Simulation summary

Within r2SCAN, the Rh₇IrAl₈(114) surface (space group P4/mmm) is found to have a workfunction of 4.9 eV. Within r2SCAN, the ScNi₄S₂(201) surface (space group P4₂/mnm) (ISPIN = 1) is found to have a workfunction of 4.3 eV. Within r2SCAN, the Ti₆Ge₅(101) surface (space group Ibam) is found to have a workfunction of 4.1 eV. Within r2SCAN, the Ta₂MnB₄(017) surface (space group Immm) is found to have a workfunction of 4.5 eV. Within r2SCAN, the Pt₂In₃Al₂(101) surface (space group Immm) is found to have a workfunction of 4.0 eV. Within r2SCAN, the Ho₂Rh₃Ge₅(101) surface (space group Ibam) is found to have a workfunction of 4.3 eV. Within r2SCAN, the ZnV₃O₄(112) surface (space group Pm3̄m) is found to have a workfunction of 3.8 eV. Within r2SCAN+rVV10, the InSn₃Sb(015) surface (space group Imma) is found to have a workfunction of 4.3 eV. the Fe₂AlB₂(201) surface (space group Pbam) was studied in r2SCAN, where its workfunction equals 4.7 eV. the FeGa₂Al₆(101̄0) surface (space group P6̄2m) was studied in r2SCAN, where its workfunction equals 4.2 eV. the Ce₆Fe₂Ga(010) surface (space group C2/m) was studied in r2SCAN, where its workfunction equals 3.0 eV. Within r2SCAN, the NaFePd₆(110) surface (space group Fm3̄m) is found to have a workfunction of 4.1 eV. Within r2SCAN, the L10 MnAl(100) surface is found to have a workfunction of 4.1 eV. Within r2SCAN, the TaFeC(001) surface (space group P4/mmm) is found to have a workfunction of 4.0 eV. Within r2SCAN, the Nb₆NiCu(211) surface (space group Pm3̄) is found to have a workfunction of 3.9 eV. Within r2SCAN+rVV10, the CaAuSb(101̄3) surface (space group P6₃/mmc) is found to have a workfunction of 3.3 eV. Within r2SCAN, the MnP-type NiSi(011) surface (space group Pnma) (ISPIN = 1) is found to have a workfunction of 4.8 eV. When NiSi (Pnma) is measured, the work function is 4.82 eV. Within r2SCAN, the Ba₃Ni₂O₆(001) surface (space group I4/mmm) is found to have a workfunction of 3.4 eV. Within PBEsol, the (210) surface of A15 Nb3Al (space group Pm-3n) is found to have a workfunction of 4.2 eV. the Zr₂SnO₂(101) surface (space group I4/mmm) was studied in r2SCAN, where its workfunction equals 3.6 eV. Within r2SCAN, the Mn₄Co₄Ni(101̄3) surface (space group P3̄m1) is found to have a workfunction of 4.0 eV. the YMn₂Si₂(103) surface (space group I4/mmm) was studied in r2SCAN, where its workfunction equals 3.8 eV. Within r2SCAN, the Co₃Se₄(201̄) surface (space group C2/c) is found to have a workfunction of 5.1 eV. Within r2SCAN, the Ir₂FeAl(111) surface (space group Fm3̄m) is found to have a workfunction of 4.7 eV.